Simulation summary

With r2SCAN meta-GGA, we obtain for a normally bonded Si-Si pair near the interface between SiO2 and the (001) face of Si0.75Ge0.25 constrained to the Si in-plane lattice parameter (1.6 Å into Si0.75Ge0.25 from interface no. 1, site having 1 O and 3 Si atoms as bonding partners) (remark: one site in one model; one charge is only metastable; the same calculation in HSE06 missed its lab check) an energy of the +2/+1 transition level relative to the valence-band edge of Si0.75Ge0.25 of -0.55 eV, an energy of the +2/0 transition level relative to the valence-band edge of Si0.75Ge0.25 of -0.93 eV and an energy of the +1/0 transition level relative to the valence-band edge of Si0.75Ge0.25 of -1.32 eV. Calculations on an O atom (bonded to 2 In and 1 Ga; 2.29 Å from the defect) at an O vacancy holding two H (charge +2; as one H on metal and a hydroxyl; the missing O was bonded to 2 In and 2 Zn; nearest metals In at 2.0 Å, Zn at 2.2 Å, In at 2.4 Å, Zn at 2.7 Å and Zn at 3.1 Å) in amorphous InGaZnO_x (In/Ga/Zn molar ratio 3/1/1) with LAK on r2SCAN geometries (remark: such values missed their lab check; a learned potential made the glass; the sign means little, as η is near 1) yield a C_Q (e²qQ/h) of ¹⁷O of -1.92 MHz.